Simulation summary

Calculations on an extra Co atom in amorphous sp²-bonded BN (charge 0, mean over cells' lowest sites) with DFT (r2SCAN) (remark: this method missed its lab check; the glass is a bond-switching model; charge or spin leaves the guest in some cells; an electronic state is unsure) yield a distance from Co to its nearest neighbor of 1.93 angstrom.